First-principles data

Within transition-state theory on rev-vdW-DF2//r²SCAN+rVV10, the reaction O-H* + HfI4 → O-HfI3* + HI on a-TiO2 (4.1 OH/nm²) (1.46 nm² cell, gas at 10 Pa) (remark: not checked against measurements; one patch of a glass that a learned potential made) is found to have an Arrhenius activation energy of the gaseous product's desorption step, 250 °C of 0.33 eV and a log10 k_des (k_des in s⁻¹) for the gaseous product at 250 °C of 12.1.

Within DFT-PBEsol, AlN (wurtzite), Mg content 25% and Zr content 25% of cation sites (stress-free, one quasi-random Al24Mg12Zr12N48 cell, single domain) (remark: not checked against measurements) is found to have an elastic stiffness constant C11 of 253 GPa, an elastic stiffness constant C12 of 136 GPa, an elastic stiffness constant C13 of 125 GPa, an elastic stiffness constant C33 of 141 GPa and an elastic stiffness constant C44 of 90 GPa.

The reaction Hf(MeCp)2Me(OMe) → C14H19HfO* + H* (by C-H scission; Hf(MeCp)2Me(OMe) = methoxo(methyl)bis(methylcyclopentadienyl)hafnium) at a full inhibitor layer of 3-hexyne (bound by hexyne → C6H9* + ½ H2; 3.2 per nm²) on bare Ru(0001) (1.57 nm² cell, gas at 10 Pa) was studied in transition-state theory on optB88-vdW//r²SCAN+rVV10 (remark: not checked against measurements; a product has no bond to the surface, and might desorb; assumes that the H is carried off; with estimated vibrations), where its log10 of the net turnover frequency in s⁻¹ at 150 °C, neglecting competing reactions equals -18.2, its log10 of the net turnover frequency in s⁻¹ at 250 °C, neglecting competing reactions equals -15.6 and its log10 of the net turnover frequency in s⁻¹ at 350 °C, neglecting competing reactions equals -13.8.

a single Ag adatom on bare wurtzite ZnO(10-10) (unreacted with the surface) was studied in DFT-PBEsol (remark: the same calculation in r2SCAN+rVV10 missed its lab check), where its −E_ads, relative to the free atom (positive for stable adsorption) equals 1.19 eV.

Within r²SCAN+rVV10, the reaction RuCpEt(CO)2 → Ru(C5H5)(CO)2* + Et* (RuCpEt(CO)2 = dicarbonyl(cyclopentadienyl)(ethyl)ruthenium) on bare W(110) slab (1.13 nm² cell) is found to have a dTS(Ru–C) of the bond cleaved in the reaction of 2.39 angstrom and a lower bound on the magnitude of the imaginary vibrational frequency at the transition state of 212 1/cm.

a substitutional nitrogen impurity (N_O) in amorphous InGaZnO4 (at an O site originally bonded to Zn at 1.92 Å, Zn at 1.95 Å, In at 2.09 Å, Zn at 2.22 Å) was studied in HSE06 (relaxed in HSE06) (remark: a learned potential made the glass; not checked against measurements, and a related check on crystals missed; one site in one model), where its reaction energy Er for occupying the vacant O site from ½N2 (charge state going from 0 to -1, electron chemical potential at the CBM, negative if downhill) equals 0.82 eV and its reaction energy Er for occupying the vacant O site from ½N2 (charge state going from +2 to -1, electron chemical potential at the CBM, negative if downhill) equals 0.39 eV.

Within a collision-limit estimate on r²SCAN-D4//PBE0-D3(BJ), the gas-phase reaction ZrCpCl3 → ZrCl3 + Cp (remark: not checked against measurements) is found to have a log10 of an upper bound on the high-pressure rate constant in s⁻¹ at 200 °C of -22.8, a log10 of an upper bound on the high-pressure rate constant in s⁻¹ at 300 °C of -15.2 and a log10 of an upper bound on the high-pressure rate constant in s⁻¹ at 400 °C of -9.9.

Within CCSD(T)//PBE0-D3(BJ), the gas-phase reaction Ru(PF3)5 → Ru(PF3)4 + PF3 (remark: the same calculation in ωB97M-V missed its lab check) is found to have a ΔrH(298 K) of 179.4 kJ/mol.

Within DFT-r2SCAN, cubic Laves phase Cr2Ta (r2SCAN structure) is found to have a ballistic-limit conductance per cross-sectional area, current crossing the (001) plane of 0.720 ×10¹⁵ S/m², a ballistic-limit conductance per cross-sectional area, current crossing the (110) plane of 0.726 ×10¹⁵ S/m² and a ballistic-limit conductance per cross-sectional area, current crossing the (111) plane of 0.725 ×10¹⁵ S/m².

Within ωB97M-V//ωB97X-D3(BJ), gaseous PClBr2 (name: dibromochlorophosphine) is found to have a Br 4p AO contribution to the ionized MO (vertical ionization) of 46 %, a P 3p AO contribution to the ionized MO (vertical ionization) of 25 %, a P 3s AO contribution to the ionized MO (vertical ionization) of 15 %, a Cl 3p AO contribution to the ionized MO (vertical ionization) of 13 % and a r_rms of the orbital vacated on vertical ionisation of 2.1 angstrom.

Within PBEsol on HSE06 geometries, interstitial H (charge -1; 1.3 Å into the amorphous SiO2 from the interface; nearest its centre are H at 0.0 Å, Si at 1.4 Å and O at 2.2 Å) in a stack of layer of (001)-oriented m-HfO2 with an amorphous SiO2 underlayer (remark: atoms' shifts narrowly missed their lab check; one small model of the interface) is found to have a defect-induced initial-state O 1s core-level shift for one atom 2.6 Å from the defect center of -0.36 eV, a defect-induced initial-state Si 2p core-level shift for one atom 2.8 Å from the defect center of -0.35 eV, a defect-induced initial-state Si 2p core-level shift for one atom 3.1 Å from the defect center of -0.98 eV, a defect-induced initial-state Si 2p core-level shift for one atom 3.2 Å from the defect center of -0.16 eV, a defect-induced initial-state O 1s core-level shift for one atom 3.2 Å from the defect center of -0.59 eV and a defect-induced initial-state Hf 4f core-level shift for one atom 3.2 Å from the defect center of -0.21 eV.

Within HSE06 on r²SCAN geometries, tantalum-doped R3m InGaZnO4 with a dopant concentration of 3.1×10²¹ cm⁻³ (25% of the gallium sites) (crystal with Ga and Zn in separate layers, periodic array of neutral dopants, at the undoped r2SCAN lattice, no spin-orbit coupling) (remark: not checked against measurements; dopant states pin the Fermi level, so the carrier count is an estimate) is found to have a mean energy of the lowest minority-spin Ta d level in the conduction band (above the valence band edge) of 5.61 eV, a bottom of the lowest minority-spin Ta d level in the conduction band (above the valence band edge) of 5.58 eV, a top of the lowest minority-spin Ta d level in the conduction band (above the valence band edge) of 5.69 eV, a filling of the lowest minority-spin Ta d level in the conduction band of 0.0 % and a share on Ta of the lowest minority-spin Ta d level in the conduction band of 62 %.

Ta_i in amorphous WN (relaxed from the largest voids, mean over sites) was studied in DFT-r2SCAN (remark: this method missed its lab check; a learned potential made the glass; other atoms move most in some hops; single hops understate the barrier to diffusion), where its lowest hopping barrier (single jump) equals 1.50 eV and its saddle-point energy of the lowest-barrier hop relative to bulk Ta equals 0.37 eV.

Within DFT-HSE06, an O atom (bonded to 3 Al at 1.76 to 1.88 Å; 4.9 Å into the amorphous Al2O3 from the interface) in a stack of Al2O3 on the As-terminated (001) face of In0.5Ga0.5As (remark: one small model of the interface; the alloy is an ordered stand-in) is found to have an IAO atomic charge of oxygen in the electronic ground state of -0.91 e.

Within scalar-relativistic CCSD(T), a neutral C atom interacting with a neutral N atom in vacuum (lowest electronic state found, head-on collision, by centre-of-mass energy) (remark: not checked against measurements) is found to have an internuclear separation at closest approach for E = 1 eV of 0.885 angstrom, an internuclear separation at closest approach for E = 3 eV of 0.863 angstrom, an internuclear separation at closest approach for E = 10 eV of 0.803 angstrom, an internuclear separation at closest approach for E = 30 eV of 0.703 angstrom, an internuclear separation at closest approach for E = 100 eV of 0.543 angstrom and an internuclear separation at closest approach for E = 300 eV of 0.358 angstrom.

Within PBE0-D3(BJ), the gas-phase reaction AlMe2(iBu) → AlHMe2 + Me2C=CH2 (remark: the same calculation in ωB97M-V missed its lab check; the saddle lies below the separated products) is found to have an enthalpy of activation at 298 K (one step) of 97.8 kJ/mol and a STS − S_reactants at 298 K and 1 bar, single step of -29 J/(mol K).

Mn_3 cluster supported on a MoS2 monolayer (unreacted with the surface) was studied in r²SCAN+rVV10 (remark: this method missed its lab check; rests on an intact structure that is metastable against reacting with the surface; its magnetic state differs between methods), where its energy of the heaped or upright form less the flat-lying form equals 0.05 eV.

Within DFT-r2SCAN, V_O with added H near the a-HfO2/a-InGa3Zn2O8 interface (0.7 Å into the amorphous InGa3Zn2O8 from interface 2) (remark: one site in one model; a lower structure may be missing; the passivant doesn't stay bonded at the defect; a nearby site is lower; a lower state of another sort isn't counted; includes a wider rearrangement of the stack; its depth differs with its charge; not checked against measurements) is found to have an energy released on binding a free H atom, with the Fermi level at the valence-band maximum of amorphous InGa3Zn2O8 of 4.31 eV, a binding energy with respect to atomic H (positive = exothermic binding) at EF = EV + Eg/2 of amorphous InGa3Zn2O8 of 3.45 eV and a binding energy with respect to atomic H (positive = exothermic binding) at EF = EC of amorphous InGa3Zn2O8 of 2.60 eV.

A Zn atom (neighbours O at 1.83, 1.91 and 2.09 Å; nearest metal Ga at 2.79 Å; 1.91 Å from the defect) at an O vacancy (charge +1; the missing O was bonded to 1 Ga and 3 Zn; nearest metals Ga at 1.7 Å, Zn at 1.9 Å, Zn at 2.5 Å, Zn at 2.7 Å and Ga at 3.2 Å) in amorphous GaZnO_x (Ga/Zn = 1/5) was studied in LAK on r²SCAN geometries (remark: a learned potential made the glass; this form is never the stable one in HSE06), where its local s spin magnetization inside the PAW sphere equals 0.005 electrons, its np↑ − np↓ within the atomic PAW sphere equals 0.024 electrons and its d-orbital spin population in the atom's PAW sphere equals 0.023 electrons.

the gas-phase reaction GeF2Cl2 → GeFCl2 + F was studied in ωB97M-V//PBE0-D3(BJ), where its bond-breaking enthalpy at 298 K equals 500.1 kJ/mol, its reaction Gibbs free energy at 298 K and 1 bar equals 455 kJ/mol, its reaction Gibbs free energy at 500 K and 1 bar equals 424 kJ/mol and its reaction Gibbs free energy at 700 K and 1 bar equals 393 kJ/mol.

the reaction Ir(MeCp)(cod)(g) + 28 H2O(g) → Ir(s) + 14 CO2(g) + 75/2 H2(g) (cod: 1,5-cyclooctadiene) was studied in r²SCAN+rVV10//rev-vdW-DF2 (remark: this method missed its lab check, putting depositions too far uphill), where its reaction energy without zero-point or thermal corrections equals 15.96 eV, its Gibbs free energy of reaction at 200 °C and 1 bar partial pressure of each gas equals -2.39 eV, its Gibbs free energy of reaction at 300 °C and 1 bar partial pressure of each gas equals -4.83 eV and its Gibbs free energy of reaction at 400 °C and 1 bar partial pressure of each gas equals -7.38 eV.

Within DFT-r2SCAN, V_O with added H near the a-HfO2/a-In3GaZn2O8 interface (2.9 Å into the amorphous In3GaZn2O8 from interface 1) (remark: one site in one model; the passivant doesn't stay bonded at the defect; its depth differs with its charge; this method missed its lab check) is found to have an oxygen-hydrogen bond length, charge state +3 of 1.006 angstrom, a harmonic O–H stretching wavenumber in charge state +3 of 2948 1/cm and a harmonic O-D stretch wavenumber at charge state +3 of 2146 1/cm.

Within RPBE//rev-vdW-DF2, the conversion of adsorbed AlH(CH3)2I and adsorbed ScI2 into adsorbed Al(CH3)2I and adsorbed ScHI2 on Al/Sc-terminated Al3Sc(111) (remark: the barrier may be too low, as DFT didn't follow the whole path; a lower minimum lies just before the saddle) is found to have an activation barrier from reactants adsorbed at infinite separation of 0.06 eV.

Within HSE06 (partly with r²SCAN force constants) + T-matrix and Boltzmann transport, In on B's site in BN (space group F-43m) (neutral, 1e20 defects/cm³) (remark: the same calculation in r2SCAN missed its lab check; from a small supercell, whose images affect the defect strongly) is found to have a lattice contribution to thermal conductivity at 300 K including boundary scattering with Lb = 20 nm of 57.2 W m-1 K-1, a lattice contribution to thermal conductivity at 300 K including boundary scattering with Lb = 100 nm of 138 W m-1 K-1 and a lattice contribution to thermal conductivity at 300 K including boundary scattering with Lb = 1000 nm of 228 W m-1 K-1.

Within PBEsol on HSE06 geometries, the complex formed by the vacancy and a substitutional In impurity in silicon (charge -2, spin 1/2, about C2h symmetry, nucleus: Si with 4 Si at 2.35 to 2.37 Å, 2.35 Å from the atom with the most spin, mean of 4 alike) (remark: the isotropic part lacks core polarization) is found to have a Fermi-contact hyperfine coupling a for silicon-29 of 0.54 MHz and an axial component b of the ²⁹Si hyperfine tensor (A∥ = a + 2b) of -2.12 MHz.

Within r²SCAN+rVV10, GaCl3 adsorbed on bare bixbyite-structured In2O3(111) (coverage 0.56 per nm², intact) (remark: not checked against measurements; counts from the monomer, though the vapour can be largely dimers) is found to have an adsorption energy E_ads (negative = exothermic) of -2.87 eV.

Within rev-vdW-DF2, the reaction Al(dmap)I2* → Al(dmap)I* + I* on Al-terminated θ-CuAl2(001) (dmap: 1-dimethylamino-2-propoxide) is found to have an Al-I bond length in the transition state (breaking bond) of 3.68 angstrom, a magnitude of the TS imaginary frequency with the slab atoms held fixed of 13 1/cm, a net charge on the adsorbate at the saddle point (Bader partitioning) of -1.22 e and a ZPE correction to the forward barrier of 0.00 eV.

the gas-phase reaction C6H5NH2 + Si(CH3)(OSiH3)3 → CH4 + Si(OSiH3)3(NHC6H5) (second reactant: a molecular model of a methyl; surface modeled: a low-k organosilicate) was studied in ωB97M-V//ωB97X-D3(BJ) (remark: not checked against measurements), where its ΔrH(298 K) equals -70.7 kJ/mol, its ΔrG(100 °C, 1 bar) equals -56.1 kJ/mol, its ΔrG(200 °C, 1 bar) equals -51.2 kJ/mol, its ΔrG(300 °C, 1 bar) equals -46.0 kJ/mol and its ΔrG(400 °C, 1 bar) equals -40.7 kJ/mol.

A Ga atom (bonded to 4 O; 2.82 Å from the defect) at interstitial H (charge -1; as H on metal; nearest metals Zn at 1.7 Å, Ga at 1.9 Å, Ga at 2.5 Å, Ga at 2.8 Å and Zn at 3.1 Å) in amorphous In-Ga-Zn-O (In:Ga:Zn = 1:2:1) was studied in DFT-r2SCAN (remark: such values missed their lab check; a learned potential made the glass; usually not the lowest form at this charge; includes a lasting rearrangement of the glass; the sign means little, as η is near 1), where its C_Q (e²qQ/h) of ⁷¹Ga equals 13.3 MHz and its ηQ equals 0.91.

Within r²SCAN+rVV10, a free-standing (010) film of 6 cation layers cut from polar orthorhombic (Pca21) ZrO2 (polar axis c, with 2 H2O taken up on each face per 27 Å² cell) (remark: not checked against measurements) is found to have an interlayer relaxation between cation layers 1 and 2 relative to the bulk (numbered from the surface, averaged over both faces) of -1.5 %, an interlayer relaxation between cation layers 2 and 3 relative to the bulk (numbered from the surface, averaged over both faces) of 0.1 % and an interlayer relaxation between cation layers 3 and 4 relative to the bulk (numbered from the surface, averaged over both faces) of -0.4 %.

Within PBE0-D3(BJ)//ωB97X-D3(BJ), the gas-phase dissociative electron attachment e⁻ + SiF3(NEtMe) → SiF2(NEtMe)⁻ + F (remark: not checked against measurements) is found to have a thermochemical threshold at 0 K of 5.06 eV.

an adlayer of MoCp on Mo(321) (1.67 nm² cell) was studied in rev-vdW-DF2 (remark: at best metastable in rev-vdW-DF2; a forced packing, past saturation), where its eΦ at an adsorbate coverage of 5.4 per nm² equals 3.34 eV and its average Bader charge per adsorbate at a coverage of 5.4 nm⁻² equals -0.24 e.